Task: estimate the rVV10 result for CaO4Br2 (Ccce, no. 68) (using the SrO4Br2 cell parameters).
Answer: lowest optical-branch frequency at the BZ center (negative for an imaginary mode) 70.24 1/cm

Task: estimate the CAM-B3LYP result for In4ZnCdO8 (F-43m, no. 216).
Answer: calculated Eg (direct) 5.758 eV

Task: estimate the GGA-PBEsol result for ordered Ge1.5Si1.5C (Pmm2, no. 25) (P = 6 GPa).
Answer: lowest optical-branch frequency at the BZ center (negative for an imaginary mode) 72.15 1/cm

Task: estimate the EAM (force field) result for AgAu5 (Cmmm, no. 65) (+1% uniaxial strain parallel to [010]).
Answer: total energy per atom referenced to zero strain 0.249 meV/atom and axial stress under uniaxial loading (tensile positive) 0.474 GPa

Q: What does r²SCAN give for Ga3Al4As7 (I-4m2)?
A: The unit-cell edge length a is 4.014 Å, the c is 39.68 Å, the mass density is 4.372 g/cc and the average nearest-neighbour interatomic distance is 2.456 Å.

Task: estimate the HSE06 result for ZnPbMg2Se4 (I-42m, no. 121).
Answer: lowest optical-branch frequency at the BZ center (negative for an imaginary mode) 54.39 1/cm

Task: estimate the r²SCAN result for Ti3Mo3PdAl (R3) (remark: doubtful).
Answer: intrinsic resistivity at 300 K 201.7 uOhm cm

Q: What does r²SCAN give for AgScY (I4mm, no. 107)?
A: The in-plane ρλ product is 11.35 10⁻¹⁶ Ω m² and the product of resistivity and electron mean free path along the c direction is 17.14 10⁻¹⁶ Ω m².

Q: What does BEEF-vdW give for SnGeSSe (Pmmn, no. 59) (P = 0.5 GPa) (remark: doubtful: it relaxed to a cell whose proportions differ from the given one's by over 8%)?
A: The atomic volume is 25.7 Å³/atom.

Task: estimate the r²SCAN result for SnPb2MgS4 (P2/m, no. 10) (remark: without LO-TO splitting).
Answer: highest optical phonon frequency at Γ 248 1/cm

Q: What does BEEF-vdW give for Sb3Se2 (R-3m, no. 166)?
A: The lowest optical-branch frequency at the BZ center (negative for an imaginary mode) is 30.44 1/cm.

Q: What does GGA-PBEsol give for ZnCu4Sc (F-43m, no. 216)?
A: The calculated energy gap is 0.00 eV.

Q: What does HSE06 give for OsCsF6 (R-3m, no. 166) (shear strain of +3.6% between the [1-100] and [11-20] directions) (remark: without LO-TO splitting)?
A: The highest optical phonon frequency at Γ is 693 1/cm.

Task: estimate the optB86b-vdW result for Zn2AlSrSi2 (P-3m1, no. 164).
Answer: enthalpy of formation -0.16 eV atom⁻¹

Q: What does HSE06 give for Mg2Zr2Au2AgZn (P-4m2)?
A: The average DOS within approximately ±0.2 eV of the Fermi level is 0.232 states/eV per atom.

Q: What does r²SCAN give for GaBeB (F-43m, no. 216)?
A: The average DOS within approximately ±0.2 eV of the Fermi level is 0.034 states/eV per atom.